When the Cu Σ13(510) GB (configuration 2) is calculated with DFT-r2SCAN, the boundary energy γ is 1.06 J/m², the excess volume is 0.339 angstrom and the specific resistance γR is 0.1449 fΩ m².